Simulation summary

r2SCAN meta-GGA predicts that Cu at the Σ19 (116)[1-10] symmetric tilt grain boundary in bcc Mo (substitutional at the most compressed Mo site, one solute per 0.61 nm²) (remark: this method missed its lab check) has an impurity segregation energy with respect to the substitutional position in bulk Mo (negative = attractive) of -1.39 eV.